crystal & system & functional & W-O Wiberg bond order (bond to the leaving group) & intrinsic atomic orbital charge on the central W [e] & intrinsic atomic orbital charge on the leaving O [e] & W-Br Wiberg bond order (new bond) \\
\hline
second intermediate along the pathway by which HBr breaks the W–O bond of WO$_{2}$(OH)-OWO$_{2}$OH (a cluster representing WO$_{3}$) in water & 3 further explicit waters, etchant at 1 mol/L, its parts already together, a path on which the metal first binds the new group; at this point: with the bond whole and a new group other than water on the metal & ωB97M-V/SMD//B3LYP-D4 & 0.25 & 1.92 & -0.83 & 0.61 \\